Calculated properties

Formula	Space group	Case	Method	Remark	Result
Al4Sb3As	P-43m	I on As's site, an ordered alloy	r2SCAN+rVV10 with HSE06 band edges	a charge may not be stable	ZPL position for hole capture by a center of charge +1 1.16 eV; lattice relaxation energy for hole capture by the +1 charge state 0.58 eV; mean phonon energy E_ph for capture of a hole by the +1 charge state 13 meV; lower limit of the Huang-Rhys parameter for hole capture at q = +1 45.2; classical barrier for nonradiative hole capture in charge state +1 0.14 eV; PL band width W(300 K) for hole capture by the +1 state 0.41 eV
gaseous MoCl5	-	name: molybdenum pentachloride	binary-encounter-Bethe (BEB) theory on G0W0 levels//ωB97X-D3(BJ)	not checked against measurements	electron-impact TICS at 70 eV 21.9 Å²; electron-impact TICS at 100 eV 20.9 Å²; electron-impact TICS at 200 eV 16.2 Å²; electron-impact TICS at 500 eV 9.32 Å²; electron-impact TICS at 1000 eV 5.60 Å²